Computed values

DFT-r2SCAN predicts that double perovskite LiLa$_{2}$ReO$_{6}$ has a formation energy of -2.86 eV per atom. rVV10 gives a 2D slab of Ga3TeSeS [Cm] (1-layer slab) a formation energy of -0.45 eV per atom. optB88-vdW gives ordered Sn$_{0.5}$Si$_{0.3}$Ge$_{0.2}$ [Cm] (remark: doubtful: it includes the strain energy of another functional's geometry) a formation energy of 0.13 eV per atom. HSE06+D3(BJ) gives an isolated sheet of PtSnV$_{2}$Se$_{8}$ [C2/m] (layer number N = 1) (remark: doubtful: it includes the strain energy of another functional's geometry) a formation energy of -0.39 eV per atom. SevenNet-l3i5 (machine-learned potential) gives PdPt$_{7}$Sn [Imm2] a formation energy of -0.16 eV per atom. r²SCAN+rVV10 predicts that Zr$_{3}$Pd$_{2}$In [P4/mmm] has a formation energy of -0.55 eV per atom. PET-OMAD-S (machine-learned potential) gives Ba$_{2}$IrZnN [P4/mmm] a formation energy of -0.39 eV per atom. BEEF-vdW gives Ni8PdAuSn2 [P-1] (remark: doubtful: it includes the strain energy of another functional's geometry) a formation energy of -0.05 eV per atom. DFT-HSE06 gives Sn$_{2}$HgSe$_{3}$ [C2/c] (remark: doubtful: it includes the strain energy of another functional's geometry) a formation energy of -0.29 eV per atom. DFT-PBEsol gives Pb$_{4}$CdS$_{5}$ [I4/m] a formation energy of -0.55 eV per atom. vdW-DF predicts that BaSrBi$_{4}$O$_{12}$ [C2/m] (remark: doubtful: it includes the strain energy of another functional's geometry) has a formation energy of -1.42 eV per atom. DFT-r2SCAN predicts that ordered AlP$_{0.5}$Sb$_{0.5}$ [I$\bar{4}$2d] has a formation energy of -0.47 eV per atom.